Calculated properties

ZnRhTe (No. 216), +2.4% isotropic strain within the (110) plane; vdW-DF2 (remark: doubtful: the differences between the cells may be largely numerical noise or rounding); electronic DOS in a window of about ±0.2 eV centered on the Fermi energy: 0.607 states/eV per atom
Cs2AgSnBr5Cl (No. 107); hybrid DFT (HSE06); softest optical mode frequency at q = 0 (negative if unstable): 20.14 1/cm